DFT results

CsPtF6 (R-3m, No. 166) by PBEsol => formation enthalpy -1.78 eV per atom
Be2SnSiP4 (I-4, No. 82) by HSE06 => computed minimum vertical band gap 1.935 eV